Calculated properties

| Compound | Space group | System | lab value | Method | Remark | Total magnetic moment per atom [Bohr magnetons per atom] |
|---|---|---|---|---|---|---|
| ilmenite-type MnNiO3 | - | under biaxial strain of -1% in the (0001) plane | unstrained MnNiO3 (ilmenite, R-3): saturation moment per atom 0.14 μB (approximate, per formula unit) | MGGAC | - | 0.20 |
| PdNi2AgCu2 | Cmmm | - | - | PBEsol+SOC | - | 0.14 |
| Co1 Mg1 | #221 | - | - | r2SCAN+SOC | - | 0.57 |
| Br1 Se1 V1 | #11 | P = 6 GPa | - | rVV10 | doubtful: it relaxed to a cell whose proportions differ from the given one's by over 8% | 0.03 |
| Eu1 In2 Mg6 | #123 | - | - | PBEsol | - | 0.76 |
| H6 Mn1 Na3 | #148 | under biaxial strain of -1.2% in the (11-20) plane | - | r2SCAN+rVV10 | - | 0.20 |
| C1 Co2 Ru1 Sc1 | #123 | biaxially strained by +2% in the (001) plane, cell otherwise fixed | - | PBEsol | - | 0.19 |
| Ag1 Cu2 Ru1 | #216 | - | - | TM | - | 0.38 |
| Fe1 Mn1 Pt2 | #119 | - | - | AM05 | - | 0.12 |
| Ba1 Cr1 F6 | #166 | under biaxial strain of -1% in the (0001) plane | - | r2SCAN+rVV10 | - | 0.25 |
| PbIrF6 | R-3 | - | - | HSE06 | - | 0.12 |
| Co2 Sn1 Zn1 | #225 | under biaxial strain of +1.6% in the (110) plane | - | PBEsol | - | 0.10 |
| Cu2Sb-type MnAlGe | P4/nmm | - | saturation moment per atom 0.567 μB (Cu2Sb type, spontaneous moment) | AM05 | - | 0.71 |
| Ba2Fe2OSe2F2 | I4/mmm | - | - | LDA | - | 0.86 |
| Os1 Pt2 V1 | #123 | - | - | WC | - | 0.07 |
| ScMnFe4 | F-43m | - | - | HSE12s | - | 2.63 |